DFT results

We ran r2SCAN (VASP) on O on As's site at the coherent twin boundary on (111) in GaAs (F-43m) (a rotation twin, charge +1, relative to its site in the bulk on the polar fault's lower-energy side) (remark: not checked against measurements; uncertain by about 0.005 eV from the potential step across the fault) and found that its segregation energy in a hexagonally stacked layer 1.2 Å from the fault centre towards the cation face is -0.051 eV, its relative defect energy ΔE at a cubic (k) site 2.1 Å from the fault mid-plane towards the anion-polar face is 0.009 eV, its site energy ΔE in a cubic stacking environment, 4.5 Å from the centre of the planar defect towards the cation-terminated face is 0.008 eV and its relative defect energy ΔE at a cubic (k) site 5.3 Å from the fault mid-plane towards the anion-polar face is -0.001 eV.
When interstitial Cu atom at an intrinsic stacking fault (ISF) on (111) in cubic aluminum antimonide (F-43m) (charge +1, relative to its lowest site in the bulk on the polar fault's lower-energy side) is calculated with PBEsol on rescaled r2SCAN geometries (VASP) (remark: not checked against measurements; uncertain by about 0.005 eV from the potential step across the fault), the site energy ΔE with a coordination shell of 3 Al and 3 Sb, 0.0 Å from the central plane of the planar defect is -0.066 eV.
When a foreign Al atom on the (111) crystal face of cubic cobalt (Fm-3m) (unreconstructed, with the B step (close-packed, with a triangular microfacet), on the vicinal (332) surface with terraces 11.3 Å wide, one Al per 7.3 Å of step, relative to Al in place of a top-layer Co atom in the terrace's middle) is calculated with RPBE on rescaled PBEsol geometries (remark: not checked against measurements), the site energy of the solute embedded in the step edge in place of one cobalt atom is -0.05 eV, the site energy for substitution of a top-layer Co atom at the foot of the step is 0.34 eV, the site energy E_site as an adatom attached to the step edge (bulk reference for the extra host Co atom) is 0.42 eV and the site energy as a terrace adatom (extra Co atom referenced to the bulk) is 1.08 eV.
When interstitial Cu atom at a coherent twin interface on the (111) plane of cubic boron phosphide (F-43m) (a rotation twin, charge +1, relative to its lowest site in the bulk on the polar fault's lower-energy side) is calculated with r2SCAN (VASP) (remark: not checked against measurements; uncertain by about 0.005 eV from the potential step across the fault), the E_site (0.4 Å from the fault midplane toward the anion face, neighbors: 3 B) is 0.134 eV, the site energy at 2.3 Å from the fault center toward the cation face, next to 4 B is 0.037 eV, the relative energy of the site coordinated by 4 P and 6 B atoms, 2.3 Å from the fault centre towards the anion-terminated face is 0.835 eV, the E_site (3.0 Å from the fault midplane toward the cation face, neighbors: 4 P + 6 B) is 0.840 eV, the E_site (3.0 Å from the fault midplane toward the anion face, neighbors: 4 B) is -0.001 eV and the site energy at 4.9 Å from the fault center toward the cation face, next to 4 B is 0.049 eV.
When substitutional Pb solute on the Ag site at a coherent (111) twin boundary in cubic silver (Fm-3m) (relative to its site in the bulk) is calculated with r2SCAN (VASP) (remark: not checked against measurements), the site energy ΔE in a hexagonal (ABA) stacking environment, 0.0 Å from the central plane of the planar defect is -0.023 eV, the relative energy of the site with local cubic stacking at a distance of 2.4 Å from the middle of the fault is -0.008 eV and the relative energy of the site with local cubic stacking at a distance of 4.8 Å from the middle of the fault is 0.001 eV.
When C-site O at the (111) ISF in cubic silicon carbide (F-43m) (charge 0, relative to its site in the bulk) is calculated with r2SCAN (VASP) (remark: not checked against measurements; the charge may not stay on the guest; a lower structure may be missing), the relative energy of the site in a hexagonally stacked layer 0.3 Å from the fault centre towards the anion-terminated face is 0.558 eV, the segregation energy in a hexagonally stacked layer 2.2 Å from the fault centre towards the cation face is 0.461 eV, the relative defect energy ΔE at a cubic (k) site 2.8 Å from the fault mid-plane towards the anion-polar face is 0.353 eV, the site energy ΔE in a cubic stacking environment, 4.7 Å from the centre of the planar defect towards the cation-terminated face is 0.182 eV and the site energy ΔE in a cubic stacking environment, 12.3 Å from the centre of the planar defect towards the cation-terminated face is 0.020 eV.
We ran r2SCAN (VASP) on interstitial K atom at an intrinsic stacking fault (ISF) on (111) in cubic silicon (Fd-3m) (charge +1, relative to its lowest site in the bulk) (remark: not checked against measurements) and found that its site energy ΔE for 5-fold Si coordination, 9.9 Å from the central plane of the planar defect is 0.486 eV.
When interstitial O at the intrinsic stacking fault on (111) in Au (Fm-3m) (relative to its lowest site in the bulk) is calculated with PBEsol on rescaled r2SCAN geometries (VASP) (remark: not checked against measurements), the site energy ΔE for 4-fold Au coordination, 3.0 Å from the central plane of the planar defect is -0.002 eV.
When C-site Te at the (111) ISF in cubic carbon (Fd-3m) (charge 0, relative to its site in the bulk) is calculated with PBEsol on rescaled r2SCAN geometries (VASP) (remark: not checked against measurements; a lower structure may be missing), the site energy ΔE in a hexagonal (ABA) stacking environment, 0.3 Å from the central plane of the planar defect is -1.001 eV and the site energy ΔE in a hexagonal (ABA) stacking environment, 1.8 Å from the central plane of the planar defect is -0.287 eV.
When a foreign W atom on the (0001) crystal face of hexagonal ruthenium (P6_3/mmc) (unreconstructed, with the A step (close-packed, with a square microfacet), on the vicinal (01-19) surface with terraces 10.5 Å wide on average, between A and B steps in turn, one W per 8.1 Å of step, relative to W in place of a top-layer Ru atom in the terrace's middle) is calculated with r2SCAN+rVV10 on rescaled PBEsol geometries (remark: not checked against measurements), the site energy of the solute embedded in the step edge in place of one ruthenium atom is 0.25 eV, the site energy for substitution of a top-layer Ru atom at the foot of the step is -0.27 eV, the site energy E_site as an adatom attached to the step edge (bulk reference for the extra host Ru atom) is 0.52 eV and the site energy as a terrace adatom (extra Ru atom referenced to the bulk) is 1.92 eV.
We ran r2SCAN+rVV10 on rescaled PBEsol geometries on a foreign Pd atom on the (111) crystal face of cubic copper (Fm-3m) (unreconstructed, with the B step (close-packed, with a triangular microfacet), on the vicinal (332) surface with terraces 11.7 Å wide, one Pd per 7.6 Å of step, relative to Pd in place of a top-layer Cu atom in the terrace's middle) (remark: not checked against measurements) and found that its site energy of the solute embedded in the step edge in place of one copper atom is 0.06 eV, its site energy for substitution of a top-layer Cu atom at the foot of the step is 0.05 eV, its site energy E_site as an adatom attached to the step edge (bulk reference for the extra host Cu atom) is 0.53 eV and its site energy as a terrace adatom (extra Cu atom referenced to the bulk) is 1.37 eV.
When a foreign In atom on the (111) crystal face of cubic iridium (Fm-3m) (unreconstructed, with the B step (close-packed, with a triangular microfacet), on the vicinal (332) surface with terraces 12.5 Å wide, one In per 8.1 Å of step, relative to In in place of a top-layer Ir atom in the terrace's middle) is calculated with r2SCAN+rVV10 on rescaled PBEsol geometries (remark: not checked against measurements), the site energy of the solute embedded in the step edge in place of one iridium atom is -0.62 eV, the site energy for substitution of a top-layer Ir atom at the foot of the step is 1.37 eV, the site energy E_site as an adatom attached to the step edge (bulk reference for the extra host Ir atom) is -0.34 eV and the site energy as a terrace adatom (extra Ir atom referenced to the bulk) is 0.42 eV.